We ran RPBE on r2SCAN geometries on one impact of a neutral 50 eV Ar atom on a-SiO₂ (free OH areal density 1.4 nm⁻²) (incident along the normal, aimed at a point 0.1 Å from the highest Si atom, on a line that passes 1.28 Å from O at the top and 1.96 Å from H 0.1 Å above the top, slab at 0 K) (remark: not checked against measurements; the slab is thin for this impact; one trajectory, not a mean; a learned potential made the glass) and found that its E_final − E_initial (relaxed slab + outgoing species at rest vs. untouched slab + free projectile) is 5.06 eV.
When one impact of a neutral 50 eV Ne atom on fluorinated m-HfO₂(1̄11) (18.3 F/nm²) (normal incidence, aim point 0.1 Å from the highest-lying Hf, line–atom distances 0.54 Å (F, 1.8 Å above top) and 0.10 Å (Hf, at top), 0 K slab) is calculated with r2SCAN+rVV10 on r2SCAN geometries (remark: not checked against measurements; one trajectory, not a mean), the E_final − E_initial (relaxed slab + outgoing species at rest vs. untouched slab + free projectile) is 8.31 eV.